First-principles data

Crystal & System & Theory & d$_{min}$(Co–Si) [Å] & Longest Co–Si bond length [Å] & Interatomic distance of the Co-Ti bond (substrate to adsorbate) [Å] \\
\hline
adsorbate-free CoSi$_2$(111) cut to expose an intact Si-Co-Si sandwich layer & surface Co atom (bonded to 7 Si, and to Ti of the adsorbate; 0.7 Å below the adsorbate-free surface's top heavy atom) beside intact adsorbed Ti(OMe)4, coverage 0.91 per nm² & r²SCAN+rVV10 & 2.27 & 2.34 & 2.48 \\